Relaxed structures from a DFT study of C on O's site next to Ga on Zr's site in ZrO2 (P21/c); at a 3-fold site of O

They can include metastable forms, forms that only their symmetry keeps from distorting, and reference structures, such as a clean host or a free molecule. Many lattices were held, and may come from another functional. Learned potentials proposed many of the starting structures, and made any amorphous part.

A supercell with the defect (1 C, 1 Ga, 47 O and 23 Zr atoms, charge +3), relaxed in r2SCAN:
72
Lattice="-6.0151 5.2249 5.2704 -6.0151 -5.2249 5.2704 3.43 0 10.5114" pbc="T T T"
O -3.47 0.935 3.5
Zr -1.814 -0.261 3.746
Zr -4.704 -2.809 4.165
Zr -4.664 2.436 4.21
O -2.986 -1.762 4.506
O -1.125 1.274 5.155
O -5.789 -1.26 5.392
O -0.665 -1.296 5.365
O -5.787 4.008 5.363
O -3.93 -3.646 6.216
O -3.942 1.884 6.227
Zr -2.065 2.677 6.316
Zr -2.223 -2.405 6.42
Zr -5.372 -4.948 6.691
Zr -5.11 0.228 6.813
Zr 0.074 0.169 6.776
O -3.386 -0.85 7.066
O -6.699 -3.838 7.782
O -6.733 1.315 7.796
O -1.515 1.295 7.791
O -6.219 -1.316 8.002
O -1.051 -1.337 7.995
O -6.236 3.842 7.961
O -9.518 0.919 8.731
O 0.815 0.874 8.658
O -4.391 0.871 8.755
O -4.676 -4.781 8.885
Zr 2.528 -0.209 8.932
Zr -7.816 -0.222 9.02
Zr -2.632 -0.203 8.994
Zr -5.552 -2.742 9.438
Zr -5.704 2.32 9.406
O -3.745 -1.877 9.595
O -4.033 3.67 9.611
O -9.044 -1.563 9.982
O -7.151 1.237 10.446
O -1.992 1.315 10.389
O -6.564 -1.303 10.586
O -1.489 -1.225 10.626
O -4.798 -3.479 11.308
O 0.365 1.713 11.29
O -4.756 1.794 11.274
Zr -3.04 -2.421 11.602
Zr -2.979 2.806 11.65
Zr -5.882 0.246 12.014
Zr -0.82 0.224 12.05
O -4.19 -0.855 12.287
O -4.209 4.337 12.291
O 0.897 -0.872 12.361
O -2.401 -3.875 13.034
O -2.381 1.361 13.038
O -7.476 1.352 13.06
O -7.132 -1.346 13.155
O -1.897 -1.347 13.276
O -1.897 3.875 13.268
O -5.218 0.858 13.954
Zr -3.468 -0.207 14.251
C -9.778 -0.4 14.428
Ga -7.894 -0.043 14.352
Zr -6.391 -2.859 14.671
Zr -6.35 2.466 14.69
O -4.705 -1.693 14.968
O -4.643 3.504 14.968
O -2.883 -3.921 15.654
O -7.852 1.319 15.716
O -2.769 1.293 15.672
O -7.46 -1.267 15.881
O -5.586 1.714 16.601
Zr -3.97 -2.334 16.871
Zr -3.928 2.811 16.879
Zr -6.824 0.248 17.35
O -5.179 -0.944 17.704

A supercell with the defect (1 C, 1 Ga, 47 O and 23 Zr atoms, charge +3), relaxed in HSE06:
72
Lattice="-6.0151 5.2249 5.2704 -6.0151 -5.2249 5.2704 3.43 0 10.5114" pbc="T T T"
O -3.464 0.947 3.479
Zr -1.823 -0.265 3.743
Zr -4.703 -2.808 4.163
Zr -4.658 2.434 4.215
O -2.998 -1.748 4.52
O -1.112 1.274 5.149
O -5.804 -1.26 5.397
O -0.679 -1.298 5.372
O -5.793 4.007 5.373
O -3.933 -3.649 6.189
O -3.918 1.852 6.195
Zr -2.057 2.667 6.308
Zr -2.229 -2.402 6.416
Zr -5.38 -4.935 6.682
Zr -5.109 0.229 6.818
Zr 0.081 0.165 6.78
O -3.398 -0.871 7.09
O -6.694 -3.831 7.772
O -6.72 1.317 7.796
O -1.5 1.293 7.785
O -6.231 -1.311 8.009
O -1.062 -1.336 8.003
O -6.253 3.846 7.967
O 0.83 0.893 8.637
O -9.509 0.933 8.715
O -4.376 0.897 8.729
O -4.654 -4.766 8.831
Zr 2.525 -0.211 8.93
Zr -7.822 -0.223 9.021
Zr -2.633 -0.204 8.991
Zr -5.555 -2.739 9.445
Zr -5.703 2.32 9.406
O -3.766 -1.846 9.625
O -4.059 3.704 9.626
O -9.042 -1.561 9.991
O -7.138 1.235 10.44
O -1.981 1.317 10.385
O -6.57 -1.311 10.59
O -1.502 -1.225 10.633
O -4.781 -3.508 11.281
O 0.375 1.698 11.273
O -4.745 1.779 11.253
Zr -3.045 -2.416 11.599
Zr -2.977 2.803 11.654
Zr -5.877 0.251 12.017
Zr -0.817 0.225 12.052
O -4.207 -0.876 12.312
O -4.222 4.31 12.317
O 0.881 -0.889 12.38
O -2.389 -3.877 13.025
O -2.372 1.359 13.031
O -7.467 1.352 13.054
O -7.142 -1.346 13.158
O -1.912 -1.345 13.283
O -1.908 3.875 13.275
O -5.203 0.882 13.933
Zr -3.473 -0.209 14.253
C -9.78 -0.387 14.429
Ga -7.894 -0.043 14.354
Zr -6.385 -2.86 14.676
Zr -6.343 2.467 14.694
O -4.722 -1.67 14.991
O -4.657 3.529 14.994
O -2.877 -3.917 15.644
O -7.831 1.323 15.711
O -2.758 1.296 15.669
O -7.473 -1.272 15.891
O -5.567 1.695 16.583
Zr -3.978 -2.328 16.872
Zr -3.931 2.814 16.881
Zr -6.818 0.25 17.352
O -5.189 -0.957 17.722

A supercell with the defect (1 C, 1 Ga, 47 O and 23 Zr atoms, charge +3), relaxed in PBEsol:
72
Lattice="-6.0151 5.2249 5.2704 -6.0151 -5.2249 5.2704 3.43 0 10.5114" pbc="T T T"
O -3.468 0.93 3.49
Zr -1.816 -0.271 3.744
Zr -4.709 -2.819 4.167
Zr -4.662 2.424 4.207
O -2.993 -1.759 4.509
O -1.117 1.269 5.154
O -5.793 -1.259 5.392
O -0.673 -1.297 5.37
O -5.786 4.009 5.362
O -3.937 -3.645 6.197
O -3.927 1.865 6.206
Zr -2.055 2.673 6.306
Zr -2.223 -2.398 6.417
Zr -5.389 -4.933 6.685
Zr -5.113 0.236 6.814
Zr 0.074 0.173 6.782
O -3.397 -0.863 7.079
O -6.707 -3.828 7.781
O -6.73 1.318 7.795
O -1.512 1.292 7.79
O -6.222 -1.312 8.004
O -1.058 -1.338 7.999
O -6.238 3.847 7.962
O -9.513 0.921 8.729
O -4.379 0.891 8.74
O 0.822 0.878 8.653
O -4.67 -4.758 8.858
Zr 2.532 -0.22 8.931
Zr -7.813 -0.227 9.019
Zr -2.631 -0.209 8.993
Zr -5.558 -2.744 9.442
Zr -5.705 2.317 9.406
O -3.76 -1.857 9.614
O -4.057 3.695 9.644
O -9.036 -1.579 9.967
O -7.147 1.235 10.444
O -1.989 1.313 10.39
O -6.566 -1.304 10.587
O -1.493 -1.225 10.627
O -4.791 -3.489 11.3
O 0.368 1.712 11.288
O -4.747 1.785 11.263
Zr -3.038 -2.413 11.604
Zr -2.971 2.81 11.653
Zr -0.821 0.229 12.049
Zr -5.879 0.253 12.016
O -4.196 -0.863 12.301
O -4.219 4.321 12.307
O 0.893 -0.877 12.365
O -2.398 -3.876 13.035
O -2.377 1.36 13.039
O -7.469 1.355 13.054
O -7.125 -1.354 13.153
O -1.9 -1.35 13.277
O -1.897 3.872 13.269
O -5.208 0.866 13.948
Zr -3.464 -0.217 14.254
Ga -7.898 -0.049 14.347
C -9.783 -0.389 14.431
Zr -6.391 -2.866 14.673
Zr -6.349 2.458 14.691
O -4.712 -1.686 14.976
O -4.65 3.511 14.978
O -2.895 -3.918 15.648
O -7.849 1.323 15.719
O -2.767 1.293 15.673
O -7.463 -1.271 15.891
O -5.582 1.714 16.597
Zr -3.971 -2.322 16.872
Zr -3.926 2.819 16.877
Zr -6.824 0.257 17.351
O -5.181 -0.938 17.704

A supercell with the defect (1 C, 1 Ga, 47 O and 23 Zr atoms, charge +3), relaxed in RPBE:
72
Lattice="-6.0151 5.2249 5.2704 -6.0151 -5.2249 5.2704 3.43 0 10.5114" pbc="T T T"
O -3.48 0.924 3.524
Zr -1.812 -0.261 3.745
Zr -4.709 -2.813 4.166
Zr -4.67 2.435 4.215
O -2.977 -1.778 4.485
O -1.139 1.272 5.16
O -5.775 -1.259 5.391
O -0.652 -1.293 5.36
O -5.778 4.014 5.361
O -3.925 -3.651 6.241
O -3.965 1.92 6.269
Zr -2.073 2.681 6.321
Zr -2.221 -2.398 6.418
Zr -5.37 -4.949 6.698
Zr -5.112 0.232 6.816
Zr 0.072 0.173 6.775
O -3.375 -0.828 7.043
O -6.703 -3.836 7.791
O -6.749 1.316 7.796
O -1.531 1.297 7.8
O -6.21 -1.319 7.998
O -1.04 -1.336 7.989
O -6.229 3.838 7.957
O 0.796 0.842 8.687
O -4.41 0.841 8.788
O -9.532 0.902 8.75
O -4.685 -4.793 8.924
Zr 2.53 -0.21 8.933
Zr -7.816 -0.226 9.02
Zr -2.631 -0.206 8.997
Zr -5.551 -2.739 9.443
Zr -5.714 2.317 9.404
O -3.727 -1.909 9.566
O -3.996 3.618 9.555
O -9.045 -1.571 9.974
O -7.165 1.235 10.448
O -2.006 1.312 10.396
O -6.56 -1.293 10.581
O -1.476 -1.221 10.619
O -4.821 -3.439 11.344
O 0.353 1.731 11.311
O -4.771 1.821 11.301
Zr -3.037 -2.418 11.603
Zr -2.975 2.81 11.653
Zr -5.878 0.249 12.008
Zr -0.825 0.229 12.049
O -4.165 -0.822 12.257
O 0.91 -0.848 12.336
O -4.188 4.371 12.257
O -2.415 -3.87 13.042
O -2.392 1.366 13.048
O -7.116 -1.356 13.142
O -7.479 1.364 13.052
O -1.885 -1.35 13.271
O -1.887 3.872 13.267
O -5.242 0.823 13.984
Zr -3.465 -0.21 14.252
Ga -7.891 -0.043 14.341
C -9.77 -0.419 14.416
Zr -6.394 -2.861 14.67
Zr -6.354 2.465 14.689
O -4.684 -1.724 14.94
O -4.619 3.467 14.931
O -2.892 -3.924 15.661
O -7.869 1.321 15.726
O -2.778 1.287 15.678
O -7.441 -1.272 15.887
O -5.604 1.741 16.625
Zr -3.966 -2.334 16.872
Zr -3.926 2.815 16.877
Zr -6.829 0.251 17.35
O -5.169 -0.927 17.683
